WC gives Pd substituting for Ni (next to 2 Au and 10 Ni) in Ni8Au (I4/mmm) (12.5% Pd) a density of states within about 0.4 eV of the Fermi energy of 1.504 states/eV per atom, a spin polarization near the Fermi level of -63.91 %, a cell spin magnetic moment of 4.628 Bohr magnetons and a maximum atom-resolved spin moment of 0.675 Bohr magnetons. GGA-PBEsol predicts that tetragonal Ru2FeCr12 (No. 87) has a net magnetic moment μ of 0.11 μB/atom. r2SCAN meta-GGA gives trigonal ZnAuLaAs2 (No. 156) an a-axis length of 4.344 Å and a c of 6.981 Å. rMS-RPBEl predicts that a neutral As vacancy (site 4 of 4) in Al7P3As4 (R3m) (42-atom cell) (remark: doubtful) has a cell spin magnetic moment of 0.111 Bohr magnetons and a maximum atom-resolved spin moment of 0.006 Bohr magnetons.